Simulation summary

1. tantalum diselenide/1L zirconium trisulfide: r2SCAN+rVV10 unrelaxed work of separation 0.279 J/m², spacing 3.379 Å, work function of the contact 5.593 eV, change of vacuum level on adding the sheet -0.068 eV
2. cubic copper(I) iodide (110)/tetragonal InGaAs2(100) [zincblende (110)]: r2SCAN+rVV10 with HSE06 band edges (remark: not checked against measurements) valence offset (film less substrate) -0.44 eV, conduction offset (film less substrate) 1.56 eV